Simulation summary

Compound & Symmetry & System & Functional & Remark & Minimum principal component of the elastic dipole tensor for q = 0 (positive = expansive) [eV] & P2 (q = 0), elastic dipole tensor eigenvalue with P1 ≤ P2 ≤ P3 (positive for expansion) [eV] & Maximum eigenvalue of the elastic dipole tensor Pij for q = 0 (positive = expansive) [eV] \\
\hline
BN & F-43m, #216 & Co interstitial, in the lowest form on its migration path & HSE06 hybrid DFT & a rival form or path lies close; not checked against measurements & 17.7 & 51.9 & 51.9 \\